AM05 predicts that YMnTiSn2 (space group I-4m2) (remark: doubtful) has a density of states N(E) averaged over approximately EF ± 0.2 eV of 0.670 states/eV per atom, a spin polarization near the Fermi level of -10.05 % and a max. atomic spin moment ms of 2.663 μB.